Calculated properties

Formula, Case, Functional, Remark, Result
a-InGaO (In:Ga = 2:1), "O atom (of a hydroxyl; neighbours Ga at 1.83 Å (which has 4 O), In at 2.16 Å (6 O); H at 0.979 Å; 0.98 Å from the defect) at interstitial H (charge -1; as a hydroxyl; nearest metals Ga at 2.3 Å, In at 2.6 Å, Ga at 2.7 Å, In at 3.0 Å and Ga at 3.5 Å)", HSE06 ΔSCF on r2SCAN geometries, "a learned potential made the glass; it may ionize in a larger cell; metals trap two of the electrons, and in HSE06 such forms are almost never as stable as charge +1; includes a lasting rearrangement of the glass; without the cell's charged background, about 0.2 eV higher per unit of positive charge", ΔEB(O 1s) with respect to the pristine-film O average 2.10 eV
amorphous HfO2 on amorphous InGaZnO4, O atom (bonded to 3 Hf at 2.06 to 2.24 Å; 1.9 Å into the amorphous HfO2 from the interface) in a stack, HSE06 ΔSCF, atoms' shifts narrowly missed their lab check; one small model of the interface; the band offset between the layers probably has the wrong sign, "O 1s core-electron binding energy shift (ΔCEBE), with the a-InGaZnO₄ interior average set to zero -0.43 eV"
"In-Ga-Zn oxide (amorphous, 1:3:6 metal atomic ratio)", O atom (of those within 4 Å) whose 1s level changes most at an O vacancy (charge 0), HSE06 ΔSCF on r2SCAN geometries, not checked against measurements; a learned potential made the glass; some sites may ionize in a larger cell; some sites include a lasting rearrangement of the glass, "O 1s core-level shift (CLS) averaged over 17 sites and referenced to the mean O binding energy in the defect-free film -0.03 eV; shift in O 1s core-electron binding energy (ΔCEBE) from the O average of the film without defects, minimum of 17 sites -0.76 eV; O 1s core-level shift (CLS) from the mean O 1s BE of the defect-free film, maximum across 17 sites 1.32 eV; O 1s ΔBE spread (1σ over 17 sites) 0.51 eV; O 1s core-level binding energy shift relative to the O average in the defect-free film, averaged over the 3 sites bonded to 2 Ga and 1 Zn 0.08 eV; O 1s core-level binding energy shift relative to the O average in the defect-free film, averaged over the 6 sites bonded to 1 Ga and 3 Zn 0.15 eV"
clean Si-Co-Si trilayer-terminated CoSi₂(111), "O atom (bonded to H and C) of intact adsorbed acetic acid, adsorbed at an areal density of 0.91/nm²", r2SCAN ΔSCF on r2SCAN+rVV10 geometries, "not checked against measurements; at best metastable, as a reacted form is lower", "XPS chemical shift of O 1s vs. O bonded to H and C in the free AcOH molecule, corrected by adding the adsorbate-free surface's work function -1.42 eV; initial-state part of the O 1s shift (relative to O bonded to H and C in gaseous AcOH, after adding the adsorbate-free surface's work function) 2.06 eV; final-state (screening) part of the O 1s shift (relative to O bonded to H and C in gaseous AcOH, after adding the adsorbate-free surface's work function) -3.48 eV"